First-principles data

With transition-state theory on RPBE//r2SCAN+rVV10, we obtain for the reaction O-Si(OH)(OEt)2* + H2O → O-Si(OH)2(OEt)* + EtOH (co-reactant's ligand exchange; following O-H* + Si(OEt)4 → O-Si(OEt)3* + EtOH and then O-Si(OEt)3* + H2O → O-Si(OH)(OEt)2* + EtOH; the grafted Si is bonded to one O of the surface) on (101)-oriented alpha-cristobalite SiO2 with a silanol number of 4.9 OH/nm2 (all single silanols) (1.63 nm² cell) (remark: r2SCAN+rVV10 missed its lab check on barriers; a higher saddle may lie on the way) a log10 of the rate constant of crossing the barrier in s⁻¹ (from the adsorbed state, 300 °C) of 0.9.
With transition-state theory on HSE06-D3(BJ)//r2SCAN+rVV10, we obtain for the reaction N-H* + GeH4 → N-GeH3* + H2 (first ligand exchange) on β-Si3N4(0001) with 6.0 NH2 and 6.0 NH per nm² (1.50 nm² cell) (remark: r2SCAN+rVV10 missed its lab check on barriers) a log10 of the rate constant of crossing the barrier in s⁻¹ (from the adsorbed state, 300 °C) of -4.2 and a log10 of the rate constant of crossing the barrier in s⁻¹ (from the adsorbed state, 400 °C) of -1.9.